At the r2SCAN level, Pd2Nb5Hf (space group Immm) (+2% isotropic strain within the (100) plane) shows a maximum distance from Pd to its first-shell neighbors of 3.189 Å and an out-of-plane strain normal to (100) of -3.060 %.